First-principles data

| Crystal | Space group | System | Method | Formation energy [eV] |
|---|---|---|---|---|
| In₄GaAlN₆ | P3, #143 | neutral missing In atom (v_In) (site 1 of 2), 36-atom simulation cell, with respect to the elemental phases | MACE-MPA-0 (machine-learned potential) | 4.7 |